Simulation summary

At the DFT-HSE06 level, a (100)-oriented surface of tetragonal digallium pentatelluride (I4/m, #87) (top layer Te, then Te and Ga2Te, from the bulk band edges) shows a VBM depth below vacuum of 5.92 eV.
At the DD-RSH-CAM level, a Ti antisite on the Cu site (Ti_Cu) in tetragonal Rb2Cu2TiS4 (P42/mcm, #132) shows a trap level Et − Ev (2+/+) of 0.42 eV, a trap depth Ec − Et (2+/+) of 3.17 eV, a trap level Et − Ev (+/0) of 1.75 eV, a trap depth Ec − Et (+/0) of 1.84 eV, a trap level Et − Ev (0/-) of 3.58 eV and a trap depth Ec − Et (0/-) of 0.01 eV.
At the DFT-r2SCAN level, a (10-12)-oriented surface of trigonal LuCuS2 (P3m1, #156) (top layer S, then Lu and, on the other side, top layer S, then Cu) shows a mean specific surface energy of 0.57 J m⁻² and an average isotropic surface stress (positive = tensile) of 0.2 N/m.
At the DFT-HSE06 level, a (010)-oriented surface of monazite-type strontium chromate (top layer a half layer of O, then O, SrCrO, O, O, SrCrO, O, 2 O and O, from the bulk band edges) shows a CBM depth below vacuum of 4.04 eV.